Calculated properties

Compound	Space group	Case	Theory	Remark	Result
gas-phase reaction Y(OEt)3 → Y(OH)(OEt)2 + C2H4	-	-	ωB97M(2)//PBE0-D3(BJ)	not checked against measurements	ΔH^‡(298 K), single step 279.0 kJ/mol
a-HfO2 (6.7 OH/nm²)	-	H2O adsorbed on a full inhibitor layer of ethanol (bound by EtOH + OH* → C2H5O* + H2O; 5.9 per nm²), surface cell area 1.19 nm², p = 10 Pa	transition-state theory on r²SCAN+rVV10	this method missed its lab check on layers' densities and losses; one patch of a glass that a learned potential made; the reference surface relaxed to a lower form	log10 of the equilibrium fractional coverage of the molecular (non-dissociated) precursor state at 250 °C, ignoring its reactions -2.0
MoO2Br adsorbed on Mo(321)	-	-	optB88-vdW//rev-vdW-DF2	the same calculation in rev-vdW-DF2 missed its lab check on binding energies; some starts fell apart, so it may be short-lived	ΔG_ads (harmonic approximation, 200 °C, 10 Pa) -5.26 eV; ΔG_ads (harmonic approximation, 300 °C, 10 Pa) -4.95 eV; ΔG_ads (harmonic approximation, 400 °C, 10 Pa) -4.65 eV
atomic S adsorbed on bare Ir(111)	-	coverage 0.98 per nm²	vdW-DF2	-	minimum S-Ir distance between adsorbate S and surface Ir 2.36 Å
amorphous In-Ga-Zn-O (In:Ga:Zn = 2:2:1)	-	O atom (bonded to 3 In and 1 Ga at 1.88 to 2.43 Å), pristine, quenched model 7	r²SCAN with semicore states	such values missed their lab check; a learned potential made the glass	oxygen-17 quadrupolar coupling C_Q -3.21 MHz
Pca2_1 ZrO2 (011) slab in vacuum (16 cation layers)	-	polar along c, both faces bare and identified by their as-cleaved polarity	r²SCAN+rVV10	not checked against measurements; the film left that phase as it relaxed, and what it became depends on the search	slab energy in excess of the bulk crystal divided by the total area of both surfaces 1.755 J/m2; ΔE vs. bulk monoclinic (P21/c) 293.7 meV per cation; vacuum level step across the film (positive-polarization side minus negative-polarization side) 0.00 eV
a-Al2O3 (7.2 OH/nm²)	-	Mo(CO)6 adsorbed on a full inhibitor layer of 1-octanethiol (bound by OctSH + OH* → C8H17S* + H2O; 4.5 per nm²), 1.11 nm² supercell	transition-state theory on optB88-vdW//r²SCAN+rVV10	not checked against measurements; one patch of a glass that a learned potential made; the slab has a lower form; with estimated vibrations	log10 of the molecular desorption rate constant in s⁻¹ at 150 °C 10.4; log10 of the molecular desorption rate constant in s⁻¹ at 250 °C 11.6; log10 of the molecular desorption rate constant in s⁻¹ at 350 °C 12.3
MoN(PF3) on Mo/N-terminated β-Mo2N(001)	-	-	rev-vdW-DF2	-	minimum Mo-Mo bond length between adsorbate and surface 2.42 Å; nearest surface N distance from adsorbate Mo 2.56 Å; nearest surface Mo distance from adsorbate F 2.48 Å; nearest surface Mo distance from adsorbate N 2.09 Å; intra-adsorbate Mo–P bond length 2.40 Å; r_max(F–P), adsorbate-internal bonds 1.65 Å
ZrSi	Cmcm	Zr on Si's site paired with one Si vacancy	RPBE	the same calculation in r2SCAN missed its lab check on diffusion in compounds	migration barrier along the a axis 3.74 eV; Ea for diffusion ∥ a, including the formation energy, stoichiometric material at 300 °C 9.13 eV; migration energy along the c axis 2.43 eV; defect formation energy plus migration barrier along the c axis, stoichiometric crystal at 300 °C 7.83 eV; migration energy along c, referenced to the lowest-energy metastable state on the migration path 0.99 eV
amorphous gallium zinc oxide with an atomic Ga:Zn ratio of 1:1	-	Zn atom (neighbours O at 1.98, 2.04 and 2.09 Å; H at 1.68 Å; nearest metal Zn at 2.98 Å; 1.6 Å from the defect) at an O vacancy holding one H (charge +1; as H on metal; the missing O was bonded to 2 Ga and 2 Zn; nearest metals Zn at 1.6 Å, Zn at 1.9 Å, Ga at 3.1 Å, Zn at 3.1 Å and Ga at 3.2 Å)	HSE06 on r²SCAN geometries	such values missed their lab check; a learned potential made the glass; includes a lasting rearrangement of the glass	⁶⁷Zn quadrupolar coupling constant C_Q 8.5 MHz; quadrupolar asymmetry parameter ηQ 0.25
H2Li2Pd	I4/mmm	at the r2SCAN equilibrium geometry	r²SCAN + SOC + Boltzmann transport with a constant mean free path	the same calculation in r2SCAN missed its lab check; so anisotropic that a polycrystal's value can lie far from the mean	ordinary low-field Hall coefficient RH for B ∥ a at 295 K (negative for electrons) -5.48 ×10⁻¹⁰ m³/C; ordinary Hall coefficient R0 in the low-field limit (T = 295 K, H ∥ c, negative for electrons) -7.04 ×10⁻¹⁰ m³/C; 295 K ordinary Hall coeff. (low field, avg. over directions, − for electrons, + for holes) -6.00 ×10⁻¹⁰ m³/C
B19 AuCd	-	orientation-averaged, single crystal, diffuse surface scattering (p = 0)	PBEsol + a Boltzmann size-effect model	not checked against measurements; its bulk resistivity comes from a calculation that missed its lab check	film resistivity ρ at t = 5 nm, T = 295 K 14.3 uOhm cm; film resistivity ρ at t = 10 nm, T = 295 K 10.3 uOhm cm; film resistivity ρ at t = 20 nm, T = 295 K 8.18 uOhm cm; film resistivity ρ at t = 50 nm, T = 295 K 6.83 uOhm cm
amorphous Si3N4 with 4.3 NH2 and 4.3 NH per nm²	-	(tert-butyl)phosphine adsorbed, 1.16 nm² cell, gas at 10 Pa	transition-state theory on r²SCAN+rVV10	not checked against measurements; one patch of a glass that a learned potential made; the slab has a lower form	log10 of the equilibrium fractional coverage of the molecular (non-dissociated) precursor state at 250 °C, ignoring its reactions -7.8
cubic diamond (C)	-	defect pair of a substitutional O dopant and a substitutional O dopant (O_C–O_C), minimum-energy configuration at every charge state	hybrid DFT (HSE06)	-	change in defect formation energy at -1.5% volumetric strain under hydrostatic deformation, charge state +1, Fermi level at the VBM 185 meV; change in defect formation energy at +1.5% volumetric strain under hydrostatic deformation, charge state +1, Fermi level at the VBM -185 meV; formation energy relative to the unstrained crystal at -2% biaxial strain in the (001) plane, most stable orientation, defect charge +1, Fermi energy at the valence band edge 269 meV; formation energy relative to the unstrained crystal at +2% biaxial strain in the (001) plane, most stable orientation, defect charge +1, Fermi energy at the valence band edge -348 meV; formation enthalpy change of the defect in charge state +1 with uniaxial loading along [110] to -1% strain, preferred orientation, Fermi energy at the valence-band edge -37 meV; formation enthalpy change of the defect in charge state +1 with uniaxial loading along [110] to +1% strain, preferred orientation, Fermi energy at the valence-band edge -109 meV
Te-I	-	Zn interstitial (Zn_i)	DD-RSH-CAM	-	Zn–Te nearest-neighbour bond length for charge +2 2.63 Å; Zn–Te nearest-neighbour bond length for charge 0 2.57 Å
H-free amorphous silicon oxycarbide (9% C) with one extra Zn atom	-	q = 0, average of the lowest-energy sites of the cells	PBEsol on r²SCAN geometries	not checked against measurements; the glass is a bond-switching model	E_sol vs. bulk Zn 1.17 eV; incorporation energy relative to an isolated Zn atom -0.41 eV
wurtzite AlN containing 8.33 at.% ytterbium relative to total cations	-	fully relaxed, one Al44Yb4N48 SQS, lowest unconstrained polarization switching pathway found for 48 f.u.	HSE06 on r²SCAN+rVV10 geometries	not checked against measurements	energy barrier for polarization reversal 71.5 meV per formula unit
gaseous SnMe3(SMe)	-	name: (methanethiolato)trimethyltin	binary-encounter-Bethe (BEB) theory on Hartree-Fock orbitals with an ωB97M-V threshold	not checked against measurements	total electron-impact ionization cross section Q_ion(70 eV) 19.6 Å²; total electron-impact ionization cross section Q_ion(100 eV) 18.6 Å²; total electron-impact ionization cross section Q_ion(200 eV) 14.2 Å²; total electron-impact ionization cross section Q_ion(500 eV) 8.08 Å²; total electron-impact ionization cross section Q_ion(1000 eV) 4.83 Å²
underdense amorphous InGaZnO4 of density 5.53 g/cm³	-	O atom (bonded to 2 Ga and 1 Zn; 2.66 Å from the defect) at an O vacancy (charge 0; the missing O was bonded to 2 Ga and 2 Zn; nearest metals Ga at 1.2 Å, Zn at 1.8 Å, Zn at 1.9 Å, Ga at 2.6 Å and Ga at 2.9 Å)	DFT (r2SCAN)	such values missed their lab check; a learned potential made the glass	oxygen-17 quadrupolar coupling C_Q 5.05 MHz; quadrupolar asymmetry parameter ηQ 0.41
Al(C2H5)F2 on the Al/Rh-terminated (110) surface of RhAl	-	-	detailed balance with unit sticking on rev-vdW-DF2	this method missed its lab check on binding energies	desorption rate constant at 200 °C, log10(k/s⁻¹) -1.8; desorption rate constant at 300 °C, log10(k/s⁻¹) 1.7; desorption rate constant at 400 °C, log10(k/s⁻¹) 4.0
α-cristobalite SiO2(101) surface with 2.4 OSi(CH3)3 and 2.4 OH groups per nm²	-	O atom (in C5H8O2; bonded to C, and to Si of the surface; accepting an H bond from O) of reacted acetylacetone (enol) (turned into C6H11O2 (with CH3 from the slab, on Si)), θ = 0.61 nm⁻²	HSE06 ΔSCF on r²SCAN+rVV10 geometries	its lab check passed, but had no case like this; one of several forms of this termination; other products may be lower	O 1s XPS peak position on a binding-energy scale zeroed at the adsorbate-free surface's vacuum level and calibrated with one measured line 536.57 eV; O 1s core-level shift with respect to the substrate line -0.66 eV
Si-N bond breaking by aqueous N(CH3)4⁺/OH⁻ etchant in the Si nitride model cluster Si(NHSiH3)3-NH2	-	associative reaction path, 1 M etchant as a preformed complex, 3 added explicit waters	ωB97M-V/SMD//B3LYP-D4	this method missed its lab check; the change with temperature is unreliable; ωB97M-V's Si-N barriers are far below those from measured etch rates	activation free energy at 80 °C (largest rise from the reactants or any earlier minimum) 61.2 kJ/mol; common logarithm of the transition-state theory (TST) rate per bond per second with 1 molar pre-associated etchant at 80 °C 3.8
gas-phase reaction TiCl4 + H2 → TiHCl3 + HCl	-	-	ωB97M(2)//PBE0-D3(BJ)	not checked against measurements	298 K reaction enthalpy 167.8 kJ/mol
H-terminated Si(001)-(2×1)	-	reaction AsH3(g) + H* → AsH2* + H2(g) (exchange with a surface group; the two bonds swap partners) at a surface Ge atom next to Si, 2.36 nm² surface cell	RPBE//r²SCAN+rVV10	not checked against measurements	activation energy from the adsorbed state 1.71 eV; energy of the transition state above the separated reactants 1.87 eV; reverse activation barrier measured from the adsorbed final state 2.13 eV; overall activation energy, largest rise from any state to a later one, with desorption included 1.87 eV
H-covered Si(001)-2×1 with rebonded SB steps	-	reaction H* + H* → H2(g) (recombinative desorption) at the two atoms of the upper terrace's last dimer (Si-H and Si-H), 4.73 nm² cell	HSE06-D3(BJ)//r²SCAN+rVV10 with a CCSD(T) cluster correction	r2SCAN+rVV10 missed its lab check on barriers; a bare dimer is flat rather than buckled in some state	activation energy Ea 2.81 eV; reverse activation barrier measured from the adsorbed final state 0.81 eV
amorphous In-Ga-Zn-O (In:Ga:Zn = 1:2:1)	-	In atom (bonded to 6 O; 3.78 Å from the defect) at an O vacancy holding one H (charge -1; as H on metal; the missing O was bonded to 3 In and 1 Ga; nearest metals Ga at 2.3 Å, In at 2.3 Å, In at 2.4 Å, In at 2.5 Å and Zn at 3.1 Å)	LAK on r²SCAN geometries	such values missed their lab check, which had only other elements; a learned potential made the glass; it may ionize in a larger cell; metals trap two of the electrons, and in HSE06 such forms are almost never as stable as charge +1; includes a lasting rearrangement of the glass; the sign means little, as η is near 1	¹¹⁵In C_Q 213 MHz
amorphous In-Ga-Zn-O (In:Ga:Zn = 3:2:1)	-	O atom (bonded to 2 In, 1 Ga and 1 Zn; 3.74 Å from the defect) at interstitial H (charge -1; as a hydroxyl; nearest metals Zn at 2.3 Å, In at 2.5 Å, Ga at 2.6 Å, In at 2.8 Å and In at 3.4 Å)	LAK on r²SCAN geometries	such values missed their lab check; a learned potential made the glass; it may ionize in a larger cell; metals trap two of the electrons, and in HSE06 such forms are almost never as stable as charge +1	oxygen-17 quadrupolar coupling C_Q -3.40 MHz
cluster of 5 W atoms on freestanding single-layer MoS2 with one S vacancy per 16 top-layer S sites	-	lowest-energy flat-lying configuration	r²SCAN+rVV10	the flat form isn't level	closest W···W contact within the cluster 2.27 Å; min. distance to a surface sulfur atom 2.27 Å; qB(cluster) 1.78 e; net Hirshfeld spin moment of the cluster 0.2 Bohr magnetons; adhesion energy of the cluster to the support, without cluster relaxation energy (positive = attractive) 8.87 eV
the gas-phase dissociative ionization e⁻ + Sn(NEtMe)4 → Sn(NEtMe)3 + NEtMe⁺ (rearranged) + 2 e⁻	-	-	B2GP-PLYP-D3(BJ)//ωB97X-D3(BJ)	not checked against measurements	thermodynamic threshold (T = 0 K) 7.60 eV
GaN	-	defect pair of a Ga monovacancy and F substituting for N (V_Ga–F_N), charge +1, spin 1, about Cs symmetry, nucleus: N with 3 Ga at 1.92 to 1.93 Å, with the most spin, mean of 2 alike	hybrid DFT (HSE06)	the ground state is unsure	¹⁴N isotropic hyperfine coupling constant 18.1 MHz; nitrogen-14 anisotropic hyperfine parameter (A∥ − a)/2 18.9 MHz; e²Qq/h (¹⁴N) 4.15 MHz; electric field gradient asymmetry parameter 0.05; atomic spin population (Voronoi partitioning) 0.834 electrons; Ns↑ − Ns↓ in the atom's PAW sphere 0.023 electrons
wz-Al0.75Sc0.25N with Zr and compensating vacancies on 12.5% and 4.17% of the cation lattice sites, respectively	-	zero stress, single Al28Sc12Zr6N48 SQS, monodomain state	DFT (r2SCAN)	the same calculation in r2SCAN+rVV10 missed its lab check	33 component of the piezoelectric strain tensor d 24.5 pm/V; 31 component of the piezoelectric strain tensor d -8.1 pm/V; 15 component of the piezoelectric strain tensor d -1.5 pm/V; film piezoelectric modulus d33,f under substrate clamping, along c 14.52 pm/V
CH3NC(CH3)NCH adsorbed on Cu(111)	-	-	r²SCAN+rVV10//rev-vdW-DF2	the same calculation in rev-vdW-DF2 missed its lab check	formation energy relative to CH4(g), NH3(g) and H2(g) 5.68 eV